First-principles data

[TASK] near-interface oxygen vacancy in a-Al2O3/a-InGa3Zn2O8, site in the amorphous Al2O3 film, 3.0 Å off interface 1, CN = 3 (Al) (remark: one site in one model; a metastable level in HSE06; a nearby site is lower; a lower state of another sort isn't counted; a lower structure may be missing; the same calculation in HSE06 missed its lab check): thermodynamic charge-state transition energy (+2/+1) measured from the valence band top of amorphous InGa3Zn2O8 = 2.36 eV
[r²SCAN] near-interface oxygen vacancy in a-HfO2/a-InGa3Zn2O8, in the amorphous InGa3Zn2O8, 0.7 Å away from interface 2 (remark: one site in one model; one charge is only metastable; the glass itself may hold the carrier; a lower structure may be missing; the same calculation in HSE06 missed its lab check): thermodynamic charge-state transition energy (+2/0) measured from the valence band top of amorphous InGa3Zn2O8 = 2.31 eV